We ran r²SCAN on Sc3AsS2 (P-3m1) and found that its formation enthalpy is -1.9 eV per atom.
When MgC2O4 (P2_1/c, #14) is calculated with r²SCAN, the formation enthalpy is -1.8 eV per atom. Experimentally, MgC2O4 (phase not stated) has a formation enthalpy of -1269 kJ/mol (298 K).
We ran r²SCAN on Zr3Mo3P2N (P-62m, #189) and found that its formation enthalpy is -0.8 eV per atom.
We ran r²SCAN on Pm6CdIn5 (Immm, #71) and found that its formation enthalpy is -0.6 eV per atom.